Calculated properties

## SiC (space group P63mc), interstitial N at the Si core of the Frank partial of vacancy type, 4H polytype, Burgers vector 1/4[0001], line along ⟨11-20⟩, fault plane (0001), lowest core structure found, one defect per 12.3 Å of line
r2SCAN results
remark: this method missed its lab check in Si; the clean core has a lower form, which was corrected for
binding energy to the dislocation (positive if they attract, Fermi level 0.57 eV above the valence band): 5.61 eV
binding energy to the dislocation (positive if they attract, Fermi level 1.74 eV above the valence band): 5.31 eV